| formula | symmetry | case | theory | distance from Y to its nearest atom (in the bulk, charge 0) [Å] | Löwdin charge of Y (in the bulk, charge 0) [e] | relaxation volume (in the bulk, charge 0) [Å³] |
|---|---|---|---|---|---|---|
| GaN | #186 | Y_Ga at an (a+c)-type threading mixed dislocation, b = 1/3⟨11-23⟩, line direction [0001], slip plane (1-100), lowest-energy core found, one defect every 10.4 Å along the line | r2SCAN | 2.18 | 1.07 | 11.4 |